1. TiV3O6 (R3), +0.5% biaxial strain in the (0001) plane: r²SCAN (remark: doubtful: it includes the strain energy of another functional's geometry) elastic strain energy -3.352 meV per atom
2. Mn2SbO5 (P-1): PBE+U net magnetization 0.88 Bohr magnetons per atom
3. KTaO3 (Pm-3m), -3.6% biaxial strain in the (001) plane: GGA-PBEsol CBM effective mass 0.37 m_0; vs lab value: unstrained KTaO3 (perovskite, Pm-3m): electron mass = 0.8 m_e (density-of-states, Seebeck coefficient)
4. Ta3Nb2C5 (Cm), +0.5% uniaxial strain along [001]: SevenNet-l3i5 (machine-learned potential) elastic strain energy 0.293 meV per atom, σ (uniaxial, tension positive) 1.598 GPa